First-principles data

At the PBEsol0 level, K2TaNbO6 in P4/mmm (+1.8% [001]/[100] shear strain) shows a calculated smallest direct gap of 3.997 eV.
According to DFT-PBE, YSbTe4 in P-6m2 (at 1.5 GPa) has a (V − V_0)/V_0 of -4.697 %.
According to DFT-PBEsol, ZrSn2GeO8 in I-4 (remark: doubtful: it includes the strain energy of another functional's geometry) has a heat of formation of -2.1 eV per atom.
At the DFT (LDA) level, BaCaSn2O6 in P4/mmm ((001)-plane biaxial strain: -0.8%) shows an E_strained − E_unstrained of 2.251 meV per atom and a mean in-plane stress (negative in compression) of -3.123 GPa.
According to DFT-PBE, InAl3N4 in P3m1 has a mean atomic volume of 12 Å³/atom.
According to PW91, aluminum (Al) in Cmcm (remark: doubtful: it includes the strain energy of another functional's geometry) has a ΔE vs. FCC of 70.73 meV per atom.
At the DFT-PBE level, ruthenium diboride (RuB2) in Fddd (remark: doubtful) shows a DOS within ~0.2 eV of E_F of 0.090 states/eV per atom.
According to PET-OMat-S (machine-learned potential), FeCuSi2 in Pmn21 (remark: doubtful: it relaxed to a cell whose proportions differ from the given one's by over 8%) has a frequency of the lowest Γ-point optical mode (negative values denote imaginary frequencies) of 126.2 1/cm.
At the PET-MAD-S 1.6 (machine-learned potential) level, BHfN2Cl in I-4m2 shows a frequency of the lowest Γ-point optical mode (negative values denote imaginary frequencies) of 150.6 1/cm.
At the PBE+U level, RbK2Ni3F9 in P63/mmc shows a mean atomic volume of 14 Å³/atom.
According to DFT (LDA), CoNiO2 in P2/m ((001)-plane biaxial strain: -2.4%) has a unit-cell parameter a of 2.928 Å, a b-axis lattice constant of 2.699 Å, a unit-cell parameter c of 4.191 Å, a density of 7.502 g/cm^3, an average nearest-neighbor distance ⟨d_NN⟩ of 1.991 Å and a shortest center-to-vertex distance in the Co coordination polyhedron of 1.991 Å.
At the DFT-PBEsol level, CoAl2 in P-3m1 shows a total magnetic moment per atom of 0.1 Bohr magnetons per atom.